Calculated properties

- Cs₂LiCoC₆N₆ (space group Fm3̄m), neutral C self-interstitial, simulation box of 32 atoms: HSE06 largest shift of a host atom 0.419 Å
- TiNb₂Si₂ (space group P4/mbm), substitutional Ge on the Si site, substitution level 1/12: HSE06 substitution energy 0.57 eV
- Sc₂Co₃Pt (space group R3̄m), substitutional Zn on the Co site, 8.33% Zn doping: PBEsol+DMFT largest lasting moment of a d shell in the paramagnet 0.371 μB, largest instantaneous moment of a d shell 1.487 μB
- AgGeSiP₃ (space group Cm), (010) surface, 7.5 Å thick: r2SCAN electron affinity 5.08 eV
- CoNi₂Sb (space group P4/mmm): r2SCAN+rVV10 energy of formation 0.02 eV/atom
- AsP (space group P2/m), isolated sheet, layer count 2: r2SCAN+D3(BJ) ionization energy 5.55 eV
- Ta3W4Cr (space group P4/mmm): r2SCAN lattice constant a 3.174 Å, lattice constant c 12.73 Å
- CaNi2Ga2, (100) film, about 8 Å thick, with Li for the outermost Ca: PBEsol density of states within about 0.2 eV of the Fermi level 0.544 states/eV per atom
- ordered BeSnP₁.₅As₀.₅ (space group C2), substitutional Si on the Sn site, substitution level 1/12: PBEsol substitution energy -0.30 eV
- La6RhZn2 (space group P-62m): r2SCAN lattice constant a 8.818 Å, lattice constant c 3.890 Å
- Ti₂W₂AlC₃ (space group P6₃mc): PBEsol density of states within about 0.4 eV of the Fermi level 0.281 states/eV per atom
- SrNiGa₃ (space group I4mm), (100) surface, 10.7 Å thick: v2-sregTM work function 3.76 eV
- V₆Cr₇ (space group R3̄m), substitutional Zr on the vanadium site (15-fold site), substitution level 1/24: r2SCAN+rVV10 substitution energy 0.49 eV
- α-germanium telluride (space group R3m), substitutional Na on the Ge site, substitution level 1/16: HSE06 (remark: doubtful: it includes the strain energy of another functional's geometry) substitution energy -1.27 eV
- Sn₃Ge₂Si (space group I4̄m2), (100) surface, d_slab = 6.5 Å, hydrogen termination: r2SCAN distance between the film's outermost nuclei other than H 4.265 Å, shortest distance between two atoms other than H 2.588 Å
- V₂RhC (space group R3m), (112̄0) surface, 7.1 Å thick: r2SCAN surface energy 2.97 J/m2
- ordered In₀.₈₇₅Al₀.₁₂₅P₀.₇₅As₀.₂₅ (space group R3m), neutral In vacancy defect (site 6 of 7), 48-site supercell, all Δμ = 0 relative to the elemental phases: PBEsol defect formation energy 2.80 eV
- ordered ZrBr₀.₅Cl₂.₅ (space group Amm2), substitutional S on the Cl site (site 1 of 3), substitution level 1/20: HSE06+D3(BJ) calculated widest gap near the Fermi level 1.026 eV
- YH₂Cl (space group P6/mmm), neutral Cl vacancy defect, simulation box of 32 atoms: r2SCAN mean outward shift of the defect site's first shell of neighbours 0.090 Å, largest shift of a host atom 0.090 Å
- LaAuS₂ (space group R3̄m), substitutional Cd on the Au site, substitution level 1/7: r2SCAN lattice constant a 4.395 Å, lattice constant c 22.07 Å, mean distance from the doped site to its 2 nearest neighbours 2.610 Å, change in volume per atom -1.053 %
- FeCoNi₃ (space group Cmcm), (001) surface, 3.5 Å thick: r2SCAN net moment 1.51 μB/atom
- Zr₃Ru₂Si₄ (space group C2/m), (010) surface, 4.0 Å thick: r2SCAN work function 4.39 eV
- MnFe₂Pt₈ (space group C2/m), (100) surface, 13.3 Å thick: HSE06 (remark: doubtful: it includes the strain energy of another functional's geometry) surface energy 2.06 J/m2
- Ba₅Sb₃ (space group P6₃/mcm), neutral Sb vacancy defect, simulation box of 32 atoms: r2SCAN density of states within about 0.4 eV of the Fermi level 0.518 states/eV per atom